Calculated properties

[r2SCAN+rVV10] CuPdSbS3 (P212121): V/N = 19.6 Å3/atom
[DFT-HSE06] ordered In0.75Al0.25P (P-43m): magnetization M = 0.00 μB/atom
[r2SCAN+rVV10, harmonic] Y2Sn3Sb (Amm2), element: Sn: r2SCAN-calculated lowest optical vibrational frequency at Γ (minus sign for imaginary modes) = 59 cm-1, highest zone-centre mode frequency from r²SCAN, neglecting LO–TO splitting = 192 cm-1, lowest r2SCAN phonon frequency at zone-boundary points q = G/2 (negative if imaginary) = 41 cm-1, frequency of the leading phonon instability in r²SCAN (negative, 0 if no mode is unstable) = 0 cm-1, ω_max (r2SCAN) = 198 cm-1, mean vibrational frequency from the r²SCAN functional = 115 cm-1
[the bands' velocities (r2SCAN, with PBEsol's spin-orbit correction)] Hf2ZrN2 (R-3m): plasma frequency (r2SCAN, with any SOC correction) = 3.30 eV